Simulation summary

compound & system & functional & remark & result \\
\hline
a-InZnO (In:Zn = 1:3) & In atom (neighbours O at 2.08, 2.08, 2.09 and 2.09 Å; nearest metal Zn at 3.08 Å; 4.33 Å from the defect) at an O vacancy (charge +1; the missing O was bonded to 1 In and 3 Zn; nearest metals In at 1.9 Å, Zn at 2.0 Å, Zn at 2.1 Å, Zn at 2.3 Å and Zn at 3.4 Å) & HSE06 on r2SCAN geometries & a learned potential made the glass; it may ionize in a larger cell; this form is never the stable one in HSE06 & atomic s spin population ρ_s in the PAW sphere 0.004 electrons; α minus β p-electron population in the atom's PAW sphere 0.001 electrons; d-orbital spin population in the atom's PAW sphere 0.000 electrons \\
amorphous In-Ga-Zn oxide (In:Ga:Zn = 1:1:4) & O atom (neighbours Zn at 2.01 Å (which has 4 O), Zn at 2.03 Å (4 O), Zn at 2.03 Å (4 O), Zn at 2.04 Å (4 O); 1.97 Å from the defect) at an O vacancy (charge +1; the missing O was bonded to 4 Zn; nearest metals Zn at 1.8 Å, Zn at 1.9 Å, Zn at 2.0 Å, Zn at 3.0 Å and Zn at 3.3 Å) & LAK on r2SCAN geometries & a learned potential made the glass; it may ionize in a larger cell; this form is never the stable one in HSE06 & atomic s spin population ρ_s in the PAW sphere 0.006 electrons; α minus β p-electron population in the atom's PAW sphere 0.027 electrons \\
a-InGaO (In:Ga = 1:2) & In atom (neighbours O at 2.04, 2.07, 2.07 and 2.13 Å; nearest metal Ga at 3.23 Å; 4.82 Å from the defect) at an O vacancy holding two H (charge +1; as two H on metals; the missing O was bonded to 1 In and 2 Ga; nearest metals Ga at 1.8 Å, In at 2.4 Å, In at 3.1 Å, Ga at 3.3 Å and Ga at 3.4 Å) & LAK on r2SCAN geometries & a learned potential made the glass; this form is never the stable one in HSE06 & atomic s spin population ρ_s in the PAW sphere 0.001 electrons; α minus β p-electron population in the atom's PAW sphere 0.001 electrons; d-orbital spin population in the atom's PAW sphere 0.000 electrons \\
a-GaZnO (Ga:Zn = 5:1) & Ga atom (neighbours O at 1.82, 1.83, 1.87 and 1.87 Å; nearest metal Ga at 3.05 Å; 4.28 Å from the defect) at an O vacancy holding one H (charge 0; as H on metal; the missing O was bonded to 3 Ga; nearest metals Ga at 1.7 Å, Ga at 2.2 Å, Ga at 2.3 Å, Zn at 3.2 Å and Ga at 3.5 Å) & HSE06 on r2SCAN geometries & a learned potential made the glass; this form is never the stable one in HSE06 & atomic s spin population ρ_s in the PAW sphere 0.004 electrons; α minus β p-electron population in the atom's PAW sphere 0.003 electrons; d-orbital spin population in the atom's PAW sphere 0.001 electrons \\
Ga2O3 (amorphous) & Ga atom (neighbours O at 1.84, 1.86, 1.86 and 1.86 Å; nearest metal Ga at 3.08 Å; 4.13 Å from the defect) at an O vacancy holding one H (charge 0; as H on metal; the missing O was bonded to 3 Ga; nearest metals Ga at 1.7 Å, Ga at 1.9 Å, Ga at 2.1 Å, Ga at 2.8 Å and Ga at 3.1 Å) & DFT-r2SCAN & a learned potential made the glass; this form is never the stable one in HSE06 & atomic s spin population ρ_s in the PAW sphere 0.012 electrons; α minus β p-electron population in the atom's PAW sphere 0.008 electrons; d-orbital spin population in the atom's PAW sphere 0.001 electrons \\
amorphous phase of In-Ga-Zn-O with 1:3:2 cation stoichiometry & Zn atom (neighbours O at 1.97, 1.97, 2.01 and 2.10 Å; nearest metal Ga at 3.11 Å; 3.7 Å from the defect) at an O vacancy holding one H (charge 0; as H on metal; the missing O was bonded to 2 Ga and 1 Zn; nearest metals Zn at 1.4 Å, Ga at 1.9 Å, Ga at 2.3 Å, Zn at 3.1 Å and Zn at 3.7 Å) & LAK on r2SCAN geometries & a learned potential made the glass; this form is never the stable one in HSE06 & atomic s spin population ρ_s in the PAW sphere 0.003 electrons; α minus β p-electron population in the atom's PAW sphere 0.004 electrons; d-orbital spin population in the atom's PAW sphere 0.003 electrons \\
amorphous phase of In-Ga-Zn-O with 1:2:1 cation stoichiometry & O atom (neighbours Ga at 1.83 Å (which has 5 O), In at 2.08 Å (5 O), In at 2.35 Å (5 O); 3.04 Å from the defect) at an O vacancy (charge +1; the missing O was bonded to 1 In and 2 Ga; nearest metals In at 1.7 Å, Ga at 2.0 Å, Ga at 2.0 Å, Ga at 3.6 Å and Ga at 3.8 Å) & DFT-r2SCAN & a learned potential made the glass; this form is never the stable one in HSE06 & atomic s spin population ρ_s in the PAW sphere 0.007 electrons; α minus β p-electron population in the atom's PAW sphere 0.040 electrons \\
non-crystalline InGaZnO4 formed by cooling at 3 kelvin per picosecond & In atom (neighbours O at 2.04, 2.09, 2.12, 2.17 and 2.22 Å; H at 2.45 Å; nearest metal Zn at 2.91 Å; 2.45 Å from the defect) at interstitial H (charge 0; as H on metal; nearest metals Zn at 1.7 Å, In at 2.4 Å, Ga at 2.5 Å, Ga at 2.6 Å and In at 3.0 Å) & HSE06 on r2SCAN geometries & a learned potential made the glass; this form is never the stable one in HSE06 & atomic s spin population ρ_s in the PAW sphere -0.005 electrons; α minus β p-electron population in the atom's PAW sphere -0.006 electrons; d-orbital spin population in the atom's PAW sphere 0.001 electrons \\
a-InGaO (In:Ga = 1:1) & In atom (neighbours O at 2.07, 2.10, 2.10, 2.29, 2.32 and 2.55 Å; nearest metal Ga at 3.18 Å; 4.02 Å from the defect) at an O vacancy (charge +1; the missing O was bonded to 3 Ga; nearest metals Ga at 1.8 Å, Ga at 2.0 Å, Ga at 2.5 Å, In at 3.4 Å and Ga at 3.9 Å) & HSE06 on r2SCAN geometries & a learned potential made the glass; it may ionize in a larger cell; this form is never the stable one in HSE06 & atomic s spin population ρ_s in the PAW sphere 0.006 electrons; α minus β p-electron population in the atom's PAW sphere 0.004 electrons; d-orbital spin population in the atom's PAW sphere 0.001 electrons \\
a-InGaO (In:Ga = 1:5) & In atom (neighbours O at 2.10, 2.10, 2.15, 2.24, 2.25 and 2.32 Å; nearest metal Ga at 2.92 Å; 4.6 Å from the defect) at interstitial H (charge 0; as H on metal; nearest metals Ga at 2.2 Å, In at 2.8 Å, Ga at 2.8 Å, Ga at 3.0 Å and Ga at 3.1 Å) & DFT-r2SCAN & a learned potential made the glass; the structure isn't a minimum in HSE06; this form is never the stable one in HSE06 & atomic s spin population ρ_s in the PAW sphere 0.001 electrons; α minus β p-electron population in the atom's PAW sphere 0.002 electrons; d-orbital spin population in the atom's PAW sphere 0.001 electrons \\
a-GaZnO (Ga:Zn = 2:1) & Ga atom (neighbours O at 1.80, 1.81, 1.83 and 1.89 Å; nearest metal Zn at 3.00 Å; 4.66 Å from the defect) at an O vacancy holding one H (charge 0; as H on metal; the missing O was bonded to 3 Ga; nearest metals Ga at 1.6 Å, Ga at 2.1 Å, Ga at 2.1 Å, Zn at 3.4 Å and Ga at 3.5 Å) & HSE06 on r2SCAN geometries & a learned potential made the glass; this form is never the stable one in HSE06 & atomic s spin population ρ_s in the PAW sphere 0.003 electrons; α minus β p-electron population in the atom's PAW sphere 0.005 electrons; d-orbital spin population in the atom's PAW sphere 0.001 electrons \\
amorphous phase of In-Ga-Zn-O with 5:1:6 cation stoichiometry & In atom (neighbours O at 2.06, 2.11, 2.20 and 2.21 Å; nearest metal Zn at 3.02 Å; 1.96 Å from the defect) with the most spin in its sphere at an O vacancy (charge +1; the missing O was bonded to 1 In, 1 Ga and 2 Zn; nearest metals Ga at 1.9 Å, In at 2.0 Å, Zn at 2.0 Å, Zn at 2.8 Å and Zn at 2.9 Å) & DFT-r2SCAN & a learned potential made the glass; it may ionize in a larger cell; this form is never the stable one in HSE06 & atomic s spin population ρ_s in the PAW sphere 0.074 electrons; α minus β p-electron population in the atom's PAW sphere 0.074 electrons; d-orbital spin population in the atom's PAW sphere 0.009 electrons \\